Computed values

N12 run on Na2ZnSiS4 [Pc] finished: directionally averaged hole effective mass (harmonic mean) = 1.673 m0
v2-sregTM run on ScCu3O6 [Cmmm], [010] axis strained uniaxially by -1.5% finished: electronic density of states near the Fermi level (within about 0.2 eV) = 0.665 states/eV per atom
PET-OMAD-S (machine-learned potential) run on GaB3P2Sb2 [Amm2] finished: K_0 = 105 GPa
DFT-PBEsol run on W3Se4 [P63/m] finished: G_H = 45.91 GPa, Young's modulus (Voigt–Reuss–Hill average) = 115.1 GPa, elastic stiffness coefficient c11 = 107.2 GPa, elastic stiffness coefficient c12 = 49.13 GPa, elastic stiffness coefficient c13 = 55.44 GPa, elastic stiffness coefficient c33 = 193.0 GPa